Task: estimate the r²SCAN on r²SCAN+rVV10 geometries result for intact adsorbed Sn(NMe2)4 on amorphous SiO2 with 4.1 OH groups/nm² (θ = 0.69 nm⁻²) (remark: one small patch, and a learned potential made the glass; the surface is metastable, as it has a lower form; at best metastable, as a reacted form is lower).
Answer: adsorbate-induced vacuum level shift relative to the adsorbate-free surface -0.87 eV

Task: estimate the r²SCAN result for an In atom (bonded to 5 O; 3.95 Å from the defect) at an O vacancy holding one H (charge +1; as H on metal; the missing O was bonded to 1 In, 1 Ga and 2 Zn; nearest metals Ga at 1.8 Å, Zn at 2.0 Å, In at 2.1 Å, Zn at 2.7 Å and Zn at 3.0 Å) in amorphous In-Ga-Zn oxide (In:Ga:Zn = 5:1:6) (remark: such values missed their lab check, which had only other elements; a learned potential made the glass).
Answer: QCC C_Q for In-115 188 MHz and asymmetry η_Q of the quadrupole coupling tensor 0.55

Task: estimate the transition-state theory on optB88-vdW//r²SCAN+rVV10 (no better than guessing on published processes) result for the initial uptake of trimethylgallium after the inhibitor (dimethylamino)trimethylsilane (100 Pa; a layer with a one-molecule gap in each cell wherever it stays) on clean molybdenum (110) versus OH-terminated amorphous Al2O3 (7.2 OH/nm²) (precursor supplied at 10 Pa) (remark: r2SCAN+rVV10 missed its lab check on sticking probabilities; first steps on ideal surfaces, not a film's selectivity; one patch of a glass that a learned potential made; the slab has a lower form; this approach missed its lab check on selectivity; uptake on Mo(110) may be too high).
Answer: log10 of the uptake rate ratio of Mo(110) to Al2O3 at 150 °C 0.0

Q: What does transition-state theory on HSE06-D3(BJ)//r²SCAN+rVV10 give for the ligand transfer F* + Si(CH3)4 → CH3* + SiF(CH3)3, which hands CH3 to a top Zr atom (originally bonded to 6 F) on β-ZrF4(-111) (1.80 nm² cell) (remark: r2SCAN+rVV10 missed its lab check on barriers)?
A: The log10 of the rate constant (s⁻¹) from the adsorbed state at 150 °C is -12.0, the log10 of the rate constant (s⁻¹) from the adsorbed state at 250 °C is -7.5 and the log10 of the rate constant (s⁻¹) from the adsorbed state at 350 °C is -4.5.

Task: estimate the ωB97M-V//ωB97X-D3(BJ) result for the gas-phase EI fragmentation pathway WF5Cl + e⁻ → WF5 + Cl⁺ + 2e⁻ (remark: not checked against measurements).
Answer: 0 K thermochemical threshold energy 16.09 eV

Task: estimate the harmonic transition-state theory on optB88-vdW//rev-vdW-DF2 result for the reaction W(C6H6)2* + O* → W(cyclo[CCHCHCHCHCH])(C6H6)* + OH* on W(110) (remark: the same calculation in rev-vdW-DF2 missed its lab check on barriers).
Answer: log10 of the forward rate constant in s⁻¹ at 200 °C, per site at unit coverages -0.8, log10 of the forward rate constant in s⁻¹ at 300 °C, per site at unit coverages 1.5, log10 of the forward rate constant in s⁻¹ at 400 °C, per site at unit coverages 3.1 and log10 of the reverse rate constant in s⁻¹ at 300 °C, per site at unit coverages -25.8

Task: estimate the transition-state theory on optB88-vdW//r²SCAN+rVV10 result for the reaction HfCp2Cl2 → C10H9Cl2Hf* + H* (by C-H scission; HfCp2Cl2 = dichlorobis(cyclopentadienyl)hafnium) at a full inhibitor layer of acetylacetone (enol) (bound by Hacac → C5H7O2* + ½ H2; 2.5 per nm²) on clean ruthenium (0001) surface (1.57 nm² supercell, gas pressure 10 Pa) (remark: not checked against measurements; an unconfirmed saddle; the inhibitors move aside, over an unknown barrier; with estimated vibrations).
Answer: log10 of the rate constant from the adsorbed state in s⁻¹ at 250 °C -4.4

Q: What does ωB97M-V//ωB97X-D3(BJ) give for gaseous WS3 (name: tungsten trisulfide)?
A: The cation relaxation energy (E_relaxed − E_neutral geometry) is -0.10 eV and the ΔE_relax (anion, neutral geometry → anion geometry) is -0.44 eV.

Task: estimate the GGA-PBEsol result for Ti3AlC2 (No. 194) (relaxed using the r2SCAN functional).
Answer: average Fermi velocity 4.23 ×10⁵ m/s

Task: estimate the ωB97X-D3(BJ) result for the transition state of the gas-phase ligand exchange MoF6 + Al(N(CH3)2)3 → Mo(N(CH3)2)F5 + Al(N(CH3)2)2F (step 2 of 2 along the singlet reaction coordinate).
Answer: imaginary frequency ν‡ (absolute value) 77 1/cm and Hirshfeld charge of the first reactant fragment -0.11 e

Q: What does r²SCAN+rVV10 on rescaled rev-vdW-DF2 geometries give for subsurface interstitial S under the Ir(111) surface (1.7 S atoms/nm², most stable site 2.15 to 4.3 Å deep) (remark: the same calculation in rev-vdW-DF2 missed its lab check on pure metals; a host atom moved far off its site)?
A: The absorption energy (S referenced to gas-phase H2S − H2, negative = exothermic) is 4.53 eV and the ΔE relative to on-surface S is 6.96 eV.

Q: What does r²SCAN + Landauer transport give for the Σ11 (113) symmetric tilt grain boundary about the [1-10] axis in fluorite CoSi2, with Cu substituting for Si (1.07 solute atoms/nm²) (remark: this method missed its lab check on pure metals' clean boundaries; may not be converged)?
A: The solute-induced increase in specific grain boundary resistance is -0.23 fΩ m², the specific resistance is 1.76 fΩ m², the mean electron reflection probability is 58.5 % and the G/A (Landauer) is 0.3331 ×10¹⁵ S/m².

Task: estimate the r²SCAN on HSE06 geometries result for a vacancy on the La sublattice (VLa) in A-La2O3 (charge 0, spin 1/2, about C1 symmetry, nucleus: O with 1 O at 1.33 Å and 5 La at 2.78 to 2.91 Å, 1.33 Å from the atom with the most spin) (remark: a lower, rearranged state exists; the state is in doubt; the sign means little, as η is near 1).
Answer: ¹⁷O quadrupole coupling constant -13.9 MHz

Q: What does optB88-vdW//rev-vdW-DF2 give for loss of one Br atom from adsorbed SiBr3I to the surface, forming SiBr2I* and Br*, on Si-terminated MoSi2(112) in the tetragonal phase (remark: not checked against measurements; an adsorbate has partly split)?
A: The surface reaction energy ΔE, each adsorbate in its own cell is -1.21 eV.

Task: estimate the r²SCAN+rVV10 result for one He atom in a-Nb2O5 (bottleneck of one cell, ring = 6 Nb + 6 O, d(bottleneck center–nearest atom) = 1.99 Å in the unperturbed host, guest–host d_min = 2.20 Å for He···O) (remark: a learned potential made the glass).
Answer: length of the activated jump 2.7 angstrom, maximum displacement of any glass atom between the initial and final states of the hop 0.3 angstrom, ΔE‡ for that one hop from the shallower to the deeper site (coarser settings) 0.07 eV and diffusion barrier of that individual hop from its more stable site, with coarser settings 0.15 eV

Q: What does HSE give for Mn incorporated on the Zr sublattice (MnZr) in t-ZrO2 (remark: this method missed its lab check on levels)?
A: The luminescence band width at room temperature for capture of an electron by the defect with charge -1 is 0.88 eV.

Task: estimate the PBE0-D3(BJ) result for the gas-phase reaction Ru(C2H5)Cp(CO)2 → Ru(C2H5)(CO)2 + Cp (remark: not checked against measurements).
Answer: Δ_rH(298 K) 358.9 kJ mol⁻¹ and ΔS at 298 K and 1 bar 209 J/(mol K)

Q: What does GGA-PBEsol give for tetragonal (P42/nmc) ZrO2 with Ce on 6.25% of the cation sites (clamped to the polar phase's (111) plane at +2% biaxial strain, in its own lowest orientation, one quasi-random Zr30Ce2O64 cell) (remark: not checked against measurements; the tetragonal cell is distorted, and is tetragonal only on average)?
A: The shortest pseudocubic lattice parameter is 5.122 angstrom, the intermediate edge length of the pseudocubic cell is 5.126 angstrom and the max(a_pc, b_pc, c_pc) is 5.257 angstrom.

Q: What does r²SCAN on HSE06 geometries give for Li incorporated on the Zn sublattice (LiZn) in InGaZnO4 (No. 10) (Ga and Zn ordered in rows, charge 0, spin 1/2, about C1 symmetry, nucleus: Ga with 5 O at 1.87 to 2.12 Å, 1.91 Å from the atom with the most spin) (remark: the sign means little, as η is near 1)?
A: The C_Q(⁶⁹Ga) is -11.0 MHz.

Task: estimate the HSE06+rVV10 on r²SCAN+rVV10 geometries result for one Co atom on suspended single-layer h-BN with a 21.8° tilt GB made of 5-7 rings, B-B bonded (at its adsorption site for approach from above, sheet supercell of 96 atoms) (remark: the cell has a second, opposite boundary).
Answer: E_HOMO − E_vac (atom side) -4.03 eV and energy of the lowest unoccupied state referenced to the atom-side vacuum level -2.38 eV

Q: What does PBEsol on rescaled r²SCAN geometries give for an unsupported 0.21-nm-thick nanosheet with (110) faces, made of RuSi (No. 221) (1 atom thick, at 300 K, current in the [1-10] direction) (remark: not checked against measurements)?
A: The width-normalized ballistic conductance is 3.93 G₀/nm, the Sharvin conductance per unit cross section G_Sh/A is 1.48 ×10¹⁵ S/m², the bulk-normalized ballistic conductance per area is 3.28, the CRTA conductivity divided by the bulk value at identical τ is 2.54 and the majority-spin ballistic conductance fraction G_maj/(G_maj + G_min) is 50 %.

Q: What does HSE06 + Boltzmann transport with a constant mean free path give for LaAl4 (No. 139) (relaxed using the r2SCAN functional) (remark: the same calculation in r2SCAN missed its lab check)?
A: The Hall carrier concentration n_H at 295 K (from the magnitude of the mean R_H) is 2.21 ×10²² cm⁻³ and the Hall mobility at 295 K divided by the mean free path in nm is 2.12 cm²/Vs.

Task: estimate the r²SCAN+rVV10 result for MeSH adsorbed on bare TiN(100) (adsorbed as the whole molecule, 0.86 per square nanometre).
Answer: d_min(S_ads-Ti_surf) 2.66 angstrom, largest Δd(S-H) on adsorption 0.006 angstrom, largest Δd(C-H) on adsorption 0.004 angstrom and largest Δd(S-C) on adsorption 0.001 angstrom

Task: estimate the r²SCAN+rVV10 result for an adsorbed Cu3 cluster on fully passivated Si(100)-(2×1) with one Si–OH and one Si–H bond per dimer and every OH on the same side of the dimer row (prior to any reaction with the substrate) (remark: this method missed its lab check; an atom lies within the surface; rests on an intact structure that is metastable against reacting with the surface; the flat form isn't level).
Answer: energy of the heaped or upright form less the flat-lying form 0.14 eV